Simulation summary

BeCdSeTe (P3m1), (11-20) surface, slab thickness = 8.3 Å by DFT (PBE) -> VBM depth below vacuum 5.63 eV